Q: What does HSE06 hybrid DFT give for Sr substituting for Al in aluminum nitride (charge +1, spin 1, about Cs symmetry, nucleus: Al with 4 N at 1.87 to 1.90 Å, 4.51 Å from the atom with the most spin, mean of 2 alike) (remark: the isotropic part lacks core polarization)?
A: The ²⁷Al principal hyperfine constant Aii (smallest in magnitude) is 0.99 MHz, the ²⁷Al principal hyperfine constant Aii (middle in magnitude) is 1.10 MHz and the largest-magnitude principal value of the ²⁷Al hyperfine tensor is 3.45 MHz.